DFT (PBEsol) predicts that ZrWO5 (Pm) has a volume of 13.7 Å³/atom. DFT (PBE) predicts that PbSnSSe (P4/mmm) (+2% [110] uniaxial strain) has a volume of 27.9 Å³/atom.